DFT results

one adsorbed B atom on an Cu(111) substrate by r²SCAN+rVV10 => d_TS(ad–Cu), shortest, lowest-barrier hop 1.88 Å, saddle-point height over the outermost atom of the clean surface, lowest-energy hopping path 1.11 Å, Bader charge in the transition state (TS) of the easiest hop -0.05 e, abs(μ_spin) on the adatom (Hirshfeld, easiest-hop saddle) 0.00 Bohr magnetons